Pt3Fe (Pm-3m), on the lattice of Pt3Sn
functional: PBE
mean NN distance: 2.871 Å
mean distance between the iron site and the 12 closest atoms: 2.871 Å

TiZr2NbSi4 (Pmm2)
functional: MACE-MPA-0 (machine-learned potential)
E_f: -0.52 eV/atom

CdAl2O4 (Cmcm)
functional: PBEsol
atomic volume: 9.5 Å³ per atom

Al2O6SnSr (#155), at 12 GPa
functional: PBEsol
atomic volume: 9.8 Å³ per atom